Calculations on the band of the O-H stretch of weakly hydrogen-bonded OH bonded to Si (one mode per cell) at the reacting site before the step O-HfCl3* + NH3 → O-HfCl2(NH2)* + HCl (earlier: HfCl4 binds at O-H and loses Cl as HCl) on α-cristobalite SiO₂(101) slab bearing 4.9 single silanols (≡Si-OH) per square nanometer of surface (1.6 nm² cell) with rev-vdW-DF2 (remark: not checked against measurements) yield an IIR per cell (E ⊥ surface) of 1.9 km/mol. With r²SCAN+rVV10, we obtain for the band of the bend of OH bonded to two Hf (the 2nd highest in wavenumber of 3 such; one mode per cell) at the reacting site after the step N-H* + MoO2Cl2 → N-MoO2Cl* + HCl on aminated m-HfO₂(001) carrying 3.8 μ2-NH₂ and 3.8 μ2-OH per nm² (1.1 nm² cell) (remark: not checked against measurements; the product may have lower forms) an IIR per cell (E ⊥ surface) of 0.1 km/mol. Calculations on the band of the scissor of SiH2 bonded to Cl and Ge (one mode per cell) at the reacting site after the step SiH3Cl(g) → SiH2Cl* + H* (at the two atoms of one dimer (bare Si and bare Ge)) on clean Si(001)-2×1 (2.4 nm² cell) with rev-vdW-DF2 (remark: not checked against measurements; the product may have lower forms) yield an IIR per cell (E ⊥ surface) of 27 km/mol. Calculations on the band of the skeletal bend at CH bonded to two C and Pt (mixed with the skeletal bend at C bonded to three C and Pt; the lower in wavenumber of 2 such; one mode per cell) at the reacting site after the step Pt(MeCp)Me3 → Pt(MeCp)Me2* + Me* on Ru(0001)-(2×2)-O (hcp hollow, 1/4 ML) (1.0 nm² cell) with PBEsol (remark: not checked against measurements; the product may have lower forms) yield an IIR per cell (E ⊥ surface) of 2.6 km/mol. Calculations on the band of the scissor of NH2 bonded to Si (one mode per cell) at the reacting site before the step N-H* + SiHCl3 → N-SiHCl2* + HCl on (0001)-oriented β-Si₃N₄ with 6.0 NH₂ and 6.0 NH surface species per nm² (1.5 nm² cell) with PBEsol (remark: not checked against measurements) yield an IIR per cell (E ⊥ surface) of 29 km/mol. Calculations on the band of the umbrella of CH3 bonded to C (mixed with the wag of CH2 bonded to C and N; 2 modes per cell) at the reacting site before the step O-SiH2(NEt2)* + H2O → O-SiH2(OH)* + HNEt2 (earlier: SiH2(NEt2)2 binds at O-H and loses NEt2 as HNEt2) on amorphous InGaZnO4 with 6.9 OH per nm² (1.2 nm² cell) with rev-vdW-DF2 (remark: not checked against measurements; one small patch, and a learned potential made the glass) yield an IIR per cell (E ⊥ surface) of 1.9 km/mol. With PBEsol, we obtain for the band of the symmetric Mo-Si stretch of SiH bonded to four Mo (one mode per cell) at the reacting site after the step SiH2* → SiH* + H* (earlier: SiH4 dissociates at its bond to H, then the fragment gives H to the face) on clean Mo(110) (1.1 nm² cell) (remark: not checked against measurements; the product may have lower forms) an IIR per cell (E ⊥ surface) of 0.7 km/mol.